## (101)-oriented tetragonal CaCu4Zn4 surface [I4/m, No. 87], 3.8 Å slab
r2SCAN meta-GGA results
average nearest-neighbor distance: 2.468 Å
z_max − z_min of the slab's atomic positions: 2.468 Å
smallest interatomic separation: 2.368 Å

## rhombohedral Y3Ag3SnSe8 [R-3m, No. 166], Pt_Ag, on 1 of 6 sublattice sites
GGA-PBEsol results
substitution energy: 0.7 eV

## (100)-oriented tetragonal Ta5Ga3 surface [I4/mcm, No. 140], 10.2 Å slab
HSE06 hybrid DFT results
density of states within about 0.2 eV of the Fermi energy: 0.524 states/eV per atom

## monoclinic Hf4SSeTe6 [Pm, No. 6], neutral Hf_i, 24-site supercell
r²SCAN+D3(BJ) results
maximum host-atom displacement Δr_max: 0.107 Å